Computed values

Compound; Symmetry; Case; Theory; Result
molybdenum arsenide (MoAs); No. 187; -; r²SCAN; "shear modulus 118 GPa; Young's modulus 295 GPa"
calcium zinc oxide (Ca₄ZnO₅); No. 79; (130) face; r2SCAN+rVV10; surface energy 0.89 J/m2